Computed values

Within HSE06 + transition-state theory with r²SCAN prefactors, oxygen vacancy in amorphous In–Ga–Zn–O (In:Ga:Zn = 3:1:1) (sample-averaged) (remark: a learned potential made the glass; not checked against measurements) is found to have a log10 D_eff [cm²/s] (T = 100 °C, EF = CBM, trapping at q = 0) of -19.3, a log10 D_eff [cm²/s] (T = 200 °C, EF = CBM, trapping at q = 0) of -15.5, a log10 D_eff [cm²/s] (T = 300 °C, EF = CBM, trapping at q = 0) of -13.0 and a log10 D_eff [cm²/s] (T = 400 °C, EF = CBM, trapping at q = 0) of -11.3.
Within LAK ΔSCF on r²SCAN geometries, an O atom (neighbours In at 2.07 Å (which has 5 O), In at 2.08 Å (6 O), In at 2.10 Å (5 O); 2.94 Å from the defect) at an O vacancy (charge +2; the missing O was bonded to 3 In; nearest metals In at 2.4 Å, In at 2.6 Å, In at 2.8 Å, In at 3.8 Å and In at 3.9 Å) in In₂O₃ in the amorphous state (remark: not checked against measurements; a learned potential made the glass; without the cell's charged background, about 0.2 eV higher per unit of positive charge) is found to have an O 1s core-level binding energy shift relative to the O average in the defect-free film of 0.05 eV.